compound  space group  functional  remark  result
titanium diantimonide  #12  r2SCAN+rVV10  the magnetic order is undecided  magnetization M 0.04 μB/atom
CuPtO2  #47  DFT (r2SCAN)  -  bulk modulus K 185 GPa